Simulation summary

ferroelectric orthorhombic hafnium dioxide, Sr_{Hf}-Y_{Hf} complex, charge 0, spin 1/2, about C1 symmetry, nucleus: Hf with 7 O at 2.06 to 2.27 Å, 2.1 Å from the atom with the most spin by r2SCAN on HSE06 geometries (remark: a lower, rearranged state exists; the electron may be partly the host's own; the isotropic part lacks core polarization) -> A_iso(¹⁷⁷Hf) -19.1 MHz, dipolar ¹⁷⁷Hf hyperfine coupling constant T (A∥ = a_iso + 2T) -0.64 MHz